DFT results

As2Cu2Zr in P-3m1 by DFT (r2SCAN) → EFG tensor eigenvalue Vzz for Zr -1.17 ×10²¹ V/m², EFG asymmetry parameter η at the Zr site 0.00, magnitude of the Zr quadrupole coupling constant 4.98 MHz, frequency of the uppermost Zr NQR line 1.49 MHz, EFG tensor eigenvalue Vzz for Cu 0.50 ×10²¹ V/m², EFG asymmetry parameter η at the Cu site 0.00
Li6NpO6 in R-3m by r2SCAN+U → EFG tensor eigenvalue Vzz for Li 0.147 ×10²¹ V/m², EFG asymmetry parameter η at the Li site 0.04, magnitude of the Li quadrupole coupling constant 0.142 MHz, frequency of the uppermost Li NQR line 0.071 MHz, EFG tensor eigenvalue Vzz for O 2.39 ×10²¹ V/m², EFG asymmetry parameter η at the O site 0.35